Computed values

Crystal & Symmetry & Case & Functional & Heat of solution of Pr [eV] & Heat of solution of Pr at saturation [eV] & Change of volume by one atom of Pr [Å³] \\
\hline
yttrium zirconium nitride (YZr$_4$N$_6$) & Cmcm, orthorhombic & isolated Pr solute atom & r²SCAN & -2.68 & 0.09 & 4.6 \\